DFT results

| Formula | Space group | Functional | Remark | Excess enthalpy over a mechanical mixture of P63/mmc Na2LiSb and P63/mmc Ag2LiSb [meV per atom] |
|---|---|---|---|---|
| Na3AgLi2Sb2 (sodium silver lithium antimonide) | P3m1, #156 | PET-OMat-S (machine-learned potential) | doubtful: the cell and its end members may not have kept one structure | 5.460 |
| NaAgLiSb (sodium silver lithium antimonide) | P63mc, #186 | vdW-DF-cx | doubtful: the cell and its end members may not have kept one structure | -9.308 |